titanium-doped tetragonal-phase HfO2 (P42/nmc), doping level 12.5% of cation sites, epitaxial constraint: polar phase (111), biaxial strain 0%, orientation of lowest energy for this phase, 1 SQS, Hf28Ti4O64
functional: r²SCAN+rVV10
remark: not checked against measurements; the tetragonal cell is distorted, and is tetragonal only on average
min(a_pc, b_pc, c_pc): 5.027 Å
b_pc (a_pc ≤ b_pc ≤ c_pc): 5.057 Å
longest pseudocubic lattice constant: 5.211 Å

amorphous SiO2 surface bearing 4.1 OH groups per nm², reaction O-[C4H12NSi]* + MoCl5 → O-MoCl4* + [C4H12NSi]Cl at a full inhibitor layer of bis(dimethylamino)dimethylsilane (bound by SiMe2(NMe2)2 + H* → SiC4H12N* + C2H7N; 2.1 per nm²), 1.45 nm² slab cell, gas phase at 10 Pa
functional: transition-state theory on HSE06-D3(BJ)//r²SCAN+rVV10
remark: not checked against measurements; its electronic state is in doubt; one patch of a glass that a learned potential made; the slab has a lower form; with estimated vibrations
log10 of the site-normalized net reaction rate in s⁻¹ at 250 °C, with competing channels neglected: -18.2
log10 of the site-normalized net reaction rate in s⁻¹ at 400 °C, with competing channels neglected: -14.4
log10 of the site-normalized net reaction rate in s⁻¹ at 550 °C, with competing channels neglected: -12.0

orthorhombic Pbca (antipolar) HfO2 doped with Sn at a 6.25% cation-site fraction and made O-deficient by uncompensated vacancies on 3.12% of O sites, zero pressure, one Hf30Sn2O62 SQS
functional: DFT (LDA)
remark: not checked against measurements
energy relative to the polar orthorhombic Pca2_1 phase: -15.5 meV per formula unit

PtSi(011) surface step from PtCl2(CO)2* + H* to PtCl(CO)2* + HCl* (terminating layer Si, crystal axes b < a < c)
functional: r²SCAN+rVV10//rev-vdW-DF2
remark: this method puts whole depositions too far uphill; a pose with a barely broken bond is lower; a bond is so stretched that an adsorbate may be little more than its pieces
ΔE_rxn (species adsorbed separately): 0.81 eV

Ir self-diffusion along the Σ5 (001) twist grain boundary in fcc Ir
functional: DFT-PBEsol
remark: the same calculation in r2SCAN missed its lab check
activation energy for Ir vacancy migration along [310]: 1.02 eV
activation energy for Ir vacancy migration along [-130]: 1.02 eV

originally adsorbate-free β-Si3N4(10-10) with 1.5 × 10¹⁴ N atoms/cm² each replaced by 3 F, reaction N(surface) + 3 HF(g) → 3 F(surface) + NH3(g), 1.32 nm² surface cell
functional: rev-vdW-DF2//r²SCAN+rVV10
remark: not checked against measurements; a rebuilt layer, which a real surface needn't reach
cumulative average reaction energy up to this coverage, starting from zero: -7.27 eV
interval-averaged reaction energy (coverage from 0.8/nm² to the current coverage): -5.98 eV

diamond cubic silicon [Fd-3m, no. 227], substitutional palladium (PdSi), charge-state-specific ground-state geometry
functional: DFT (r2SCAN)
principal value of the isotropic elastic dipole tensor, P, for q = +2 and E_F = E_VBM (positive = expansive): -0.2 eV

the transition state of the gas-phase reaction WF6 + cyclo[OSiH2OSiH2OSiH2] → W(OSiH2OSiH2OSiH2F)F5, singlet path; second reactant: a molecular model of a siloxane ring of three Si; surface modeled: silica
functional: ωB97X-D3(BJ)
breaking W–F bond length: 2.08 Å
bond order (Mayer) of the W–F bond undergoing cleavage: 0.49
breaking Si–O bond length: 1.94 Å
bond order (Mayer) of the Si–O bond undergoing cleavage: 0.56
forming W–O bond length: 2.04 Å
MBO(W···O) for the bond being formed: 0.69

AlIr [Pm-3m, no. 221], substitutional Sc on the Ir sublattice at an anti-phase boundary on (110), displacement vector 1/2[1-11], after lateral displacement from the ideal structure
functional: DFT (r2SCAN)
remark: not checked against measurements
ΔE_seg (site adjacent to the fault plane, nearest position, negative = segregation favored): -1.193 eV

amorphous indium gallium zinc oxide with an atomic ratio of In:Ga:Zn = 1:3:2, O atom (bonded to 2 In and 1 Ga; 2.83 Å from the defect) at interstitial H (charge -1; as a hydroxyl; nearest metals Zn at 2.4 Å, Zn at 2.5 Å, Zn at 2.8 Å, In at 2.9 Å and Ga at 2.9 Å)
functional: DFT (r2SCAN)
remark: not checked against measurements; a learned potential made the glass; metals trap two of the electrons, and in HSE06 such forms are almost never as stable as charge +1; without the cell's charged background, about 0.2 eV higher per unit of positive charge; with the core hole its sign may differ
ΔE_B(O 1s, initial state) with respect to the pristine-film O average: -0.15 eV
initial-state O 1s core-level binding energy shift relative to the same atom in the defect-free structure: -0.01 eV

Si–O bond cleavage by aqueous F⁻ in the low-k organosilicate cluster model Si(CH3)(OH)2-OSiH3, 1 M etchant, 3 more waters treated explicitly, associative channel
functional: B3LYP-D4/C-PCM
remark: this method missed its lab check
ΔG(lower → upper point) at T = 25 °C using the barrier-determining pair from ωB97M-V: 80.3 kJ/mol

substitutional defect Ag_W in an unsupported 2H-WS2 sheet one monolayer thick
functional: dielectric-dependent range-separated hybrid r²SCAN
remark: a charge is only barely stable; such values missed their lab check
(2−/−) level relative to the valence band maximum: 2.89 eV
(2−/−) level's depth below the conduction band minimum: 0.04 eV
Fermi-level position of the -1/-2 charge-state transition, with the vacuum level as zero: -3.54 eV

α-AlF3(01-12) at its fivefold site, reaction Al* + 3 F* + NH3(g) → Al vacancy + AlF2(NH2)(g) + HF(g) at a top Al atom (originally bonded to 5 F), 1.92 nm² cell
functional: ωB97M-V//r²SCAN+rVV10
remark: r2SCAN+rVV10 missed its lab check on which materials etch
overall ΔE per removed atom: 6.28 eV

the reaction CHC(O)CHC(C)O* + O* → CC(O)CHC(C)O* + OH* on Rh(211)
functional: optB88-vdW//rev-vdW-DF2
remark: not checked against measurements
ΔE_rxn (species adsorbed separately): -0.62 eV

activated complex through which MoO2F2 and SiH2Cl2 exchange ligands in the gas phase to form MoO2ClF and SiH2ClF, singlet pathway
functional: ωB97X-D3(BJ)
forming Si–F bond length: 1.79 Å
MBO(Si···F) for the bond being formed: 0.62

clean (111) surface of copper, intact adsorbed trisilylamine, adsorbed at a surface density of 1.14 × 10¹⁴ per cm²
functional: r²SCAN on r²SCAN+rVV10 geometries
work function of the adsorbate-covered surface: 4.16 eV

polar orthorhombic (Pca21) HfO2 with La on 12.5% of the cation sites and Mo on 6.25% of the cation sites, zero pressure, one Hf26La4Mo2O64 SQS
functional: r²SCAN+rVV10
effective coordination number of lanthanum: 6.8
mean bond distance of La to its bonded neighbours: 2.380 Å
effective coordination number of hafnium: 6.5
mean bond distance of Hf to its bonded neighbours: 2.130 Å
effective coordination number of molybdenum: 4.9
mean bond distance of Mo to its bonded neighbours: 1.887 Å

aqueous cleavage of the Hf-O bond of Hf(OH)3-OTi(OH)3 (a cluster model of doped or mixed HfO2) by HF2⁻, 3 added explicit waters, c(etchant) = 1 mol/L, via initial addition of the new group to the metal
functional: ωB97M-V/C-PCM//B3LYP-D4
remark: this method missed its lab check; the vibrations don't confirm a saddle; includes the metal's uptake of water; the metal may hold too few waters; forms with a further bridge, which can be much lower, were left out
relative Gibbs energy of TS1 (Hf-F formation, 25 °C, separated reactants taken as zero): -25.6 kJ/mol

bare platinum(111), reaction Hf(NMe2)4 → Hf(NMe2)3* + NMe2* (Hf(NMe2)4 = tetrakis(dimethylamido)hafnium), 1.07 nm² slab cell, gas phase at 10 Pa
functional: transition-state theory on optB88-vdW//r²SCAN+rVV10
remark: r2SCAN+rVV10 missed its lab check on sticking probabilities; a higher saddle may lie on the way; crowded by its periodic images; its electronic state is in doubt; with estimated vibrations
common logarithm of the forward reaction rate coefficient (per second, from the adsorbed state) at 250 °C: 3.0

amorphous Al2O3 with 7.2 OH per nm², carrying the product of MoF6 → MoF5* + F* (with one of the surface's O pulled off it and onto the Mo in the product's settled form, so that the unit has no bond to the surface), reaction MoOF5* + H2 → MoHOF4* + HF, 1.11 nm² supercell
functional: rev-vdW-DF2//r²SCAN+rVV10
remark: not checked against measurements; one patch of a glass that a learned potential made; the precursor's own reaction is doubtful; the slab has a lower form
activation barrier relative to the adsorbed state: 1.65 eV
ΔE‡ relative to the separated reactants: 1.56 eV
energy of the adsorbed products relative to the separated reactants: 0.61 eV
reaction energy from the separated reactants to the separated products: 1.16 eV
by-product desorption energy: 0.55 eV

low-density a-InGaZnO4 model with ρ = 4.75 g·cm⁻³, In atom (bonded to 5 O at 2.07 to 2.17 Å), defect-free quenched configuration #5
functional: HSE06 on r²SCAN geometries
remark: such values missed their lab check, which had only other elements; a learned potential made the glass
indium-115 quadrupolar coupling C_Q: 121 MHz

a regular Si-N bond near the interface of nitrided SiO2 on 4H-SiC(11-20), 0.8 Å into the 4H-SiC from interface 1, total charge 0, reaction: among the atoms of Si-N + HF, a step that breaks F-H and forms Si-F and N-H
functional: HISS
remark: one path at one site in one model; not checked against measurements
initial-state energy on the reaction path, measured from the bare neutral site and isolated HF: 0.12 eV
E_FS − E(site⁰) − E(HF, gas): 0.55 eV

4H-silicon carbide [P6_3mc, no. 186], tantalum in an interstitial position (Ta_i), 4H polytype, charge 0, spin 1/2, about C3v symmetry, nucleus: Ta with 6 C at 2.19 to 2.36 Å and 6 Si at 2.25 to 2.48 Å, part of the defect and with the most spin
functional: hybrid DFT (HSE06)
remark: transition-metal guests' couplings missed their lab check; the orbital term is left out, and may be large; the isotropic part lacks core polarization; in a test radical the isotropic part was over 25% off the all-electron value
¹⁸¹Ta anisotropic hyperfine parameter b (A∥ = a + 2b): 29.8 MHz

ordered Hf0.5Zr0.5O2 [Pc, no. 7], yttrium dopant on a hafnium site (YHf), net magnetization 1 μB (q = 0), 0 μB (q = -1)
functional: DD-r²SCAN
remark: the same atoms are lower as another defect; the host also self-traps holes; from an extrapolated curve; such barriers missed their lab check, and real ones can be far lower
E_b,p (classical, CC diagram, q = -1 before capture): 0.00 eV
ΔE_b for h⁺ capture (Marcus), initial charge state -1: 0.01 eV